DFT results

| compound | case | method | remark | ²⁹Si Fermi contact term [MHz] | b(²⁹Si) (A∥ = a + 2b) [MHz] |
|---|---|---|---|---|---|
| diamond cubic Si | Zn_{i}, charge +1, spin 1/2, about Td symmetry, nucleus: Si with 4 Si at 2.35 to 2.36 Å, 9.73 Å from the atom with the most spin, mean of 12 alike | r2SCAN on HSE06 geometries | probably depends on the cell's size; the isotropic part lacks core polarization | -3.00 | -0.32 |
| 4H-SiC | V_{Si}–F_{i} pair, 4H polytype, charge -1, spin 1, on the hexagonal site of Si, about Cs symmetry, nucleus: Si with 4 C at 1.81 to 1.91 Å, 1.81 Å from the atom with the most spin, mean of 2 alike | r2SCAN on HSE06 geometries | the isotropic part lacks core polarization | 11.9 | -0.26 |